Compound; Space group; System; Method; Remark; Computed VBM–CBM gap [eV]; observed
orthorhombic ZrNb2Co4Ge4; Immm, orthorhombic; -; HSE06; -; 0.00; -
orthorhombic TaNb3Au8; Immm, orthorhombic; -; HSE12s; -; 0.00; -
Mn2Fe3; C2/m; -; PBEsol+DMFT; -; 0.00; -
monoclinic TlCuBiCl6(100); C2, monoclinic; 13.8 Å thin film; LDA; -; 0.20; -
Zn2Ge3O8; -; (100)-cut slab, ca. 10 Å thick, in the ordered crystal's own setting, outermost Zn sites occupied by Cd; HSE12s; -; 3.72; -
monoclinic Nb2W8Mo(001); C2/m, monoclinic; 20.5 Å thin film; vdW-DF3-opt2; -; 0.00; -
Heusler ZrPd2In(110); -; 6.9 Å thin film; PBEsol; -; 0.00; bulk ZrPd2In (Heusler, Fm-3m): band gap = 0 eV (a metal, no gap)
magnesium metasilicate post-perovskite; Cmcm, orthorhombic; -; HSE06; -; 7.10; MgSiO3 (enstatite, Pbca): band gap = 8.8 eV (300 K, normal-incidence specular reflectance)
Ba2CaUO6; P21/c; (010) surface, 6.1 Å film; HSE06; -; 3.38; -
monoclinic SrCa2Cu3O6; C2/m, monoclinic; -; HSE12s+SOC; -; 0.00; -
NaFeGe2O6 pyroxene(001); -; 10.5 Å thin film; HSE06; not the ground state; 1.83; -
orthorhombic MoPt3(110); Pmmm, orthorhombic; 6.8 Å thin film; PBEsol; -; 0.00; -
cubic Ra2LuMoO6; Fm-3m, cubic; -; HSE06; -; 0.00; -
orthorhombic AgInS2 (AIS); Pna2_1, orthorhombic; (100) face, 3.5 Å thin film; HSEsol; -; 3.06; bulk AgInS2 (orthorhombic, Pna21): band gap = 1.96 eV (single crystal)
monoclinic VIr2Te6; C2/m, monoclinic; -; HSE06; -; 0.00; -
triclinic Al2Ga4P5As; P1, triclinic; -; SCAN+rVV10; -; 1.75; -